Simulation summary

Crystal & Symmetry & Method & Result \\
\hline
ScAl5 & Cmmm, #65 & r2SCAN & smallest aluminum–aluminum separation d_min 2.80 angstrom; shortest Sc–Al bond length 2.88 angstrom \\
Rb3Y2ScS6 & C2/m, #12 & r²SCAN+rVV10 & shortest Sc–S bond length 2.64 angstrom; shortest Y–S bond length 2.75 angstrom; shortest Rb–S bond length 3.26 angstrom \\
LaYNi4Ga2 & P-6m2 & r2SCAN & shortest Ni–Ga bond length 2.43 angstrom; shortest Y–Ni bond length 2.71 angstrom; shortest La–Ni bond length 2.88 angstrom \\
Rh4AsP & R-3m, #166 & r2SCAN & shortest Rh–P bond length 2.36 angstrom; shortest Rh–As bond length 2.45 angstrom \\
Hf2VPtN & P4/mmm, #123 & r2SCAN & shortest V–N bond length 1.97 angstrom; shortest Hf–N bond length 2.20 angstrom; shortest Hf–Pt bond length 2.95 angstrom \\
Pt3Bi2Te2 & C2/m, #12 & r2SCAN & shortest Pt–Te bond length 2.70 angstrom; shortest Pt–Bi bond length 2.82 angstrom \\
U2VSe6 & C2/m, #12 & r²SCAN+rVV10 & shortest V–Se bond length 2.55 angstrom; shortest U–Se bond length 2.71 angstrom \\
Zr2Co2Zn & Immm, #71 & r2SCAN & smallest cobalt–cobalt separation d_min 2.24 angstrom; shortest Co–Zn bond length 2.52 angstrom; shortest Zr–Co bond length 2.61 angstrom \\
Zr2NiC & Cmcm, #63 & r2SCAN & shortest Zr–C bond length 2.27 angstrom; smallest nickel–nickel separation d_min 2.41 angstrom \\
C9H15CoNO7P2 & Cc, #9 & r²SCAN+rVV10 & shortest H–O bond length 0.97 angstrom; shortest H–C bond length 1.08 angstrom; smallest carbon–carbon separation d_min 1.39 angstrom; shortest N–C bond length 1.47 angstrom; shortest P–O bond length 1.50 angstrom; shortest Co–O bond length 2.03 angstrom \\
Eu2Pt3Si5 & Ibam, #72 & r2SCAN & shortest Pt–Si bond length 2.41 angstrom; shortest Eu–Si bond length 3.04 angstrom \\
CuAgSn4 & C2/c & r2SCAN & smallest copper–copper separation d_min 2.62 angstrom; shortest Cu–Sn bond length 2.78 angstrom; shortest Ag–Sn bond length 2.84 angstrom \\
LiTlPtO4 & Imma, #74 & r2SCAN & shortest Li–O bond length 1.90 angstrom; shortest Pt–O bond length 2.01 angstrom; shortest Tl–O bond length 2.27 angstrom \\
PbFeO4 & P2/c, #13 & r²SCAN+U & shortest Fe–O bond length 1.85 angstrom; shortest Pb–O bond length 2.14 angstrom \\
Zr4ZnGaN2 & P-6m2, #187 & r2SCAN & shortest Zr–N bond length 2.26 angstrom; shortest Zr–Ga bond length 2.92 angstrom; shortest Zr–Zn bond length 2.93 angstrom \\
Sc3Pd4Al & I4/mmm, #139 & r2SCAN & shortest Pd–Al bond length 2.77 angstrom; shortest Sc–Pd bond length 2.77 angstrom \\
TmPt2Sn & P63/mmc, #194 & r2SCAN & shortest Pt–Sn bond length 2.72 angstrom; shortest Tm–Pt bond length 2.97 angstrom \\
Mg2Ni4Si3 & Cmce, #64 & r2SCAN & shortest Ni–Si bond length 2.30 angstrom; shortest Mg–Ni bond length 2.68 angstrom \\
Th3B2C3 & P2/m, #10 & r2SCAN & shortest B–C bond length 1.50 angstrom; shortest Th–C bond length 2.51 angstrom \\
CsNa2Cd2Cl7 & I4/mmm & r²SCAN+rVV10 & shortest Cd–Cl bond length 2.56 angstrom; shortest Na–Cl bond length 2.68 angstrom; shortest Cs–Cl bond length 3.70 angstrom \\
MgPtAl3 & Pnma, #62 & r2SCAN & shortest Pt–Al bond length 2.48 angstrom; shortest Mg–Pt bond length 2.80 angstrom \\
C6H14N2O2Si & P-1 & r²SCAN+rVV10 & shortest H–C bond length 1.09 angstrom; shortest N–C bond length 1.28 angstrom; shortest N–O bond length 1.44 angstrom; shortest H–Si bond length 1.47 angstrom \\
Sc3Cu4Si4 & Immm, #71 & r2SCAN & shortest Cu–Si bond length 2.36 angstrom; shortest Sc–Si bond length 2.81 angstrom \\
C20H16Cl2N2O4Zn2 & P-1, #2 & r²SCAN+rVV10 & shortest H–C bond length 1.08 angstrom; shortest C–O bond length 1.27 angstrom; shortest N–C bond length 1.34 angstrom; smallest carbon–carbon separation d_min 1.38 angstrom; shortest Zn–O bond length 1.96 angstrom; shortest Zn–Cl bond length 2.21 angstrom \\
Cs2Hg2UCl6 & C2/m, #12 & r²SCAN+rVV10 & shortest U–Cl bond length 2.63 angstrom; shortest Hg–Cl bond length 3.32 angstrom; shortest Cs–Cl bond length 3.47 angstrom \\
Ba5Ga4Te4S7 & Imm2 & r²SCAN+rVV10 & shortest Ga–S bond length 2.23 angstrom; shortest Ga–Te bond length 2.67 angstrom; shortest Ba–S bond length 3.09 angstrom \\
MnNb3Te6 & P6322, #182 & r²SCAN+rVV10 & shortest Mn–Te bond length 2.79 angstrom; shortest Nb–Te bond length 2.79 angstrom \\
Sr4Fe3O10 & P-1, #2 & r²SCAN+U & shortest Fe–O bond length 1.76 angstrom; shortest Sr–O bond length 2.38 angstrom \\
Fr2NaAsBr6 & Fm-3m, #225 & r²SCAN+rVV10 & shortest As–Br bond length 2.65 angstrom; shortest Na–Br bond length 2.88 angstrom; shortest Fr–Br bond length 3.91 angstrom \\
Na3Ca2SbS6 & C2/m & r2SCAN & shortest Sb–S bond length 2.53 angstrom; shortest Ca–S bond length 2.81 angstrom; shortest Na–S bond length 2.83 angstrom \\
Zr6AlO & R-3 & r2SCAN & shortest Zr–O bond length 2.27 angstrom; shortest Zr–Al bond length 3.07 angstrom \\
C11H13NO3S & P-1, #2 & r²SCAN+rVV10 & shortest H–N bond length 1.03 angstrom; shortest C–H bond length 1.08 angstrom; shortest C–O bond length 1.21 angstrom; smallest carbon–carbon separation d_min 1.39 angstrom; shortest C–S bond length 1.67 angstrom \\